compound & space group & case & theory & remark & result \\
\hline
Nb6FeRu & Pm-3 & - & r²SCAN & - & volume 16.6 Å³/atom \\
(010)-oriented BiSrO2Br surface & P2_1/m & t_film = 6.4 Å & PBEsol & doubtful: the cell's symmetry or starting geometry may have kept it from a lower structure & electron affinity 2.06 eV \\
Fr3Cu3As2 & R-3m & Sb substituting for As, 1 in 8 & ωB97X & - & calculated widest gap near the Fermi level 5.847 eV; calculated gap between filled and empty levels 5.847 eV \\
KNaAu2Se2 & Amm2 & neutral Au-on-K antisite, 24-atom cell & r²SCAN & - & mean outward shift of the defect site's first shell of neighbours -0.161 Å; largest shift of a host atom 0.631 Å \\
Sb3AsS6 & P21/m & sheet, 2 layers & HSE06+D3(BJ) & - & calculated band gap 1.11 eV \\
(10-10)-oriented Co3IrNb2 surface & P6_3/mmc & t_film = 4.1 Å & PBEsol & - & density of states within about 0.2 eV of the Fermi level 1.541 states/eV per atom \\
ordered In0.75Al0.25As & R-3m & antimony dopant on an indium site (Sb_In) (site 2 of 2), 1 in every 12 substituted & r²SCAN & - & lattice constant a 3.943 Å; lattice constant c 38.94 Å; mean distance from the doped site to its 6 nearest neighbours 2.819 Å; change in volume per atom 0.323 % \\
InSeO3F & P21/m & (100) surface, 8.4 Å film & HSE06 & - & surface energy 0.41 J/m2 \\
NiCdF4 & - & slab cut parallel to the (010) plane, t_film ≈ 10 Å, surface ∥ parent {110}_tet, Br replacing the outermost F & LDA & - & magnetic moment 0.31 μB/atom \\
(100)-oriented CdBe4Te5 surface & I-4m2 & t_film = 8.1 Å & r²SCAN+SOC & doubtful: it includes the strain energy of another functional's geometry & surface energy 0.36 J/m2 \\
ScSeS & P-1 & (100) surface, 3.7 Å film & AM05 & doubtful: it includes the strain energy of another functional's geometry & surface energy 0.57 J/m2 \\
ScNb2Rh9 & P4/mmm & neutral Nb-on-Sc antisite, 48-atom cell, from the pure elements & PET-OMat-S (machine-learned potential) & - & formation energy 0.35 eV \\